In the lab, PrScO3 (Pnma) shows a band gap of 4.74 eV. With HSE06, we obtain for perovskite praseodymium scandate (remark: 4f levels left out) a calculated least direct gap of 6.11 eV.
With HSE06, we obtain for CuMo2O7 (P2/c) a largest atomic moment of 0.79 μB, a magnetisation of 0.00 T and a lead of parallel spins over the best other order of -5 meV per magnetic atom.
Calculations on Cu2BeCl4 (I-42m) with HSE06 yield a calculated band gap of 4.05 eV.
With r2SCAN, we obtain for a (11-26)-oriented surface of calcium arsenide (Ca3As2) (R-3c) a surface energy of 0.73 J/m2.
Calculations on TiSi2O6 (C2/c) with HSEsol yield a calculated least direct gap of 5.39 eV and a density of 3.23 g/cm³.
Calculations on Na2AgIn2 (R-3m) with r2SCAN yield a formation energy of -0.14 eV/atom.
With r2SCAN, we obtain for a (101)-oriented surface of Sc11Ge10 (I4/mmm) (remark: on the ScGe side of (101), next to Sc) a barrier to splitting adsorbed H2 in r2SCAN of 0.14 eV, an energy of H2's fragments side by side in r2SCAN of -1.45 eV and a transition-state energy for splitting H2 in r2SCAN of -0.17 eV.
With r2SCAN+rVV10, we obtain for rhodium triantimonide (RhSb3) (Im-3) a net magnetic moment of 0.00 μB/atom.